| compound | symmetry | method | reflectivity for light of wavelength 450 nm [%] | reflectivity for light of wavelength 550 nm [%] | reflectivity for light of wavelength 633 nm [%] | reflectivity for light of wavelength 650 nm [%] |
|---|---|---|---|---|---|---|
| La2NiRu2 | Immm | DFT-r2SCAN | 59 | 59 | 58 | 58 |